First-principles data

We ran r2SCAN+SOC on HgZn4Te5 in I-4m2 (+3.6% shear strain between [100] and [001]) and found that its energy relative to the unstrained cell is 3.575 meV/atom and its shear stress is 1.067 GPa.

When α-NaFeO2-type HfSrN2 in R-3m (+2% biaxial strain in the (0001) plane, other dimensions held) is calculated with DFT-LDA, the energy relative to the unstrained cell is 14.54 meV/atom and the mean in-plane stress, positive in tension is 8.147 GPa.